When the gas-phase dissociative electron attachment e⁻ + BBr3(SMe2) → BBr2(SMe2) + Br⁻ is calculated with B2GP-PLYP-D3(BJ)//ωB97X-D3(BJ) (remark: not checked against measurements), the thermochemical threshold energy at 0 K is 0.70 eV.